Si2Cl6 adsorption complex on clean W(110), undissociated, 0.88 molecules/nm² by r²SCAN+rVV10 (remark: at best metastable, as a reacted form is lower in r2SCAN+rVV10) -> shortest bond length between an Cl atom of the adsorbate and an W atom of the surface 2.78 Å, largest change in Si–Cl bond distance upon adsorption 0.034 Å, largest Δd(Si-Si) on adsorption 0.005 Å
SiCl4 on bare WC(0001) (W termination), undissociated, 1.14 molecules/nm² by rev-vdW-DF2 (remark: at best metastable, as a reacted form is lower in r2SCAN+rVV10) -> shortest bond length between an Cl atom of the adsorbate and an W atom of the surface 2.68 Å